DFT results

tungsten mononitride(10-10) slab (space group P6_3mc, #186), thickness t = 7.5 Å
functional: MACE-MPA-0 (machine-learned potential)
surface energy σ: 1.6 J/m²

Co2Pt3Ni intermetallic (space group C2/m, #12), (100) surface, thickness t = 13.1 Å
functional: EAM (force field)
surface energy σ: 2.3 J/m²

lanthanum rhodium arsenide (LaRh2As2) (space group P4/nmm, #129), (100) surface, thickness t = 4.3 Å
functional: PBE
surface energy σ: 1.0 J/m²

zirconium titanium nitride (ZrTi2N3) (space group P-3m1, #164), (10-10) surface, thickness t = 8.0 Å
functional: PBE
surface energy σ: 2.5 J/m²

calcium lead telluride (CaPbTe2) (space group R-3m, #166), (11-20) surface, thickness t = 9.0 Å
functional: PBE
remark: doubtful: it includes the strain energy of another functional's geometry
surface energy σ: 0.4 J/m²

In2GaPAs2(010) slab (space group Imm2, #44), thickness t = 6.2 Å
functional: MACE-MPA-0 (machine-learned potential)
surface energy σ: 0.5 J/m²

hcp Ru (space group P63/mmc), (11-20) surface, 9.5 Å film
functional: LDA
remark: doubtful: it includes the strain energy of another functional's geometry
surface energy σ: 4.1 J/m²

InGa4P3As2 (space group R3m), (11-20) surface, 4.0 Å film
functional: MACE-MPA-0+D3(BJ) (machine-learned potential)
surface energy σ: 0.7 J/m²

zinc-blende mercury telluride(110) slab, thickness t = 4.6 Å
functional: PET-OMat-S+D3(BJ) (machine-learned potential)
surface energy σ: 0.2 J/m²

CaCl2-type calcium bromide(001) slab, thickness t = 10.8 Å
functional: PET-MAD-S 1.6 (machine-learned potential)
surface energy σ: 0.4 J/m²

scandium aluminum phosphide (ScAl2P3) (space group P-6m2, #187), (11-20) surface, thickness t = 3.6 Å
functional: PBE
remark: doubtful: it includes the strain energy of another functional's geometry
surface energy σ: 0.6 J/m²

BiSbSeTe2 (space group Cm), (010) surface, 8.5 Å film
functional: LAK
remark: doubtful: it includes the strain energy of another functional's geometry
surface energy σ: 0.2 J/m²

ordered Ge0.5Si0.5O2(100) slab (space group Cmmm, #65), thickness t = 6.1 Å
functional: rigid-ion Morse (force field)
surface energy σ: 1.8 J/m²

O3-type sodium chromium disulfide(11-20) slab, thickness t = 3.5 Å
functional: PET-OMat-S (machine-learned potential)
surface energy σ: 0.5 J/m²

Fe2CoNi intermetallic (space group Pmma, #51), (100) surface, thickness t = 7.0 Å
functional: MACE-MPA-0 (machine-learned potential)
surface energy σ: 2.4 J/m²

ordered W0.25Mo0.75C(100) slab (space group Imm2, #44), thickness t = 5.8 Å
functional: r2SCAN
remark: doubtful: it includes the strain energy of another functional's geometry
surface energy σ: 3.7 J/m²